Calculated properties

| crystal | symmetry | case | functional | remark | result |
|---|---|---|---|---|---|
| TlInBr$_{3}$ | R3, rhombohedral | $\mathrm{Ga_{Tl}}$ (site 1 of 2), 1 out of 6 | HSE06 | - | calculated largest gap near E$_{F}$ 2.350 eV; calculated E$_{LUMO}$ − E$_{HOMO}$ 2.350 eV |
| Fe$_{7}$Pt$_{6}$ | R$\bar{3}$m, rhombohedral | - | MEAM (force field) | - | incompressibility 226 GPa |
| SrCaLa$_{2}$Ag$_{2}$Te$_{6}$ | Pm, monoclinic | - | PET-OMat-S+D3(BJ) (machine-learned potential) | - | formation energy -1.25 eV atom⁻¹ |
| MnCuGa | - | film with its surfaces parallel to the (11$\bar{2}$0) planes, about 8 Å thick, with lithium in place of the outermost copper | PBEsol | - | electron work function 3.88 eV |
| Ag$_{3}$Cu | P4/nmm, tetragonal | - | EAM (force field) | - | mean atomic volume 15.7 Å³/atom |
| Ba$_{2}$Sr$_{7}$ | P$\bar{3}$1m, trigonal | neutral $\mathrm{H_{i}}$, 27-atom supercell | r2SCAN | doubtful: the moment doesn't fit the electron count, so bands are partly filled on this k-mesh | calculated E$_{LUMO}$ − E$_{HOMO}$ 0.000 eV |
| Co$_{2}$PtNi$_{3}$Al$_{6}$ | P2/m, monoclinic | - | r2SCAN | - | mean atomic volume 12.2 Å³/atom |
| TaW$_{2}$Mo$_{3}$ | P4/mmm, tetragonal | - | HSE03 | - | DOS within ~0.4 eV of E$_{F}$ 0.415 states/eV per atom |
| RbLuO$_{2}$ | P6$_{3}$/mmc, hexagonal | neutral $\mathrm{v_{Lu}}$, 32-atom supercell | r2SCAN | - | mean outward NN displacement Δr around the defect 0.273 angstrom; largest host-atom relaxation distance 0.276 angstrom |
| Pb7S3Se4 | Cm | neutral Pb interstitial, 42-atom cell, from the pure elements | SCAN+rVV10 | doubtful: it includes the strain energy of another functional's geometry | formation energy E$_{f}$ 2.42 eV |
| KCNS(010) surface | Pbcm, orthorhombic | slab thickness = 16.4 Å | LDA | - | calculated band gap E$_{g}$ 3.99 eV |
| Co$_{8}$Al(001) surface | I4/mmm, tetragonal | slab thickness = 3.5 Å | r2SCAN | - | γ$_{surf}$ 2.33 J m-2 |
| TiFePt2 | P4/mmm | Ru substituting for Fe, 1 in 8 | optB88-vdW | doubtful: it includes the strain energy of another functional's geometry | ΔE$_{sub}$ 0.02 eV |
| Ba$_{2}$HfS$_{2}$Se$_{2}$(001) surface | I4/mmm, tetragonal | slab thickness = 16.2 Å | TASK | - | calculated minimum direct band gap 1.520 eV |
| Cs$_{2}$BeO$_{2}$(010) surface | C2/m, monoclinic | slab thickness = 11.7 Å | LDA | doubtful: it includes the strain energy of another functional's geometry | γ$_{surf}$ 0.21 J m-2 |
| SnGe4Si | P1 | Pb substituting for Sn (next to 2 Ge and 2 Si), 1 in 4 | LDA | doubtful: it includes the strain energy of another functional's geometry | ΔE$_{sub}$ 0.71 eV |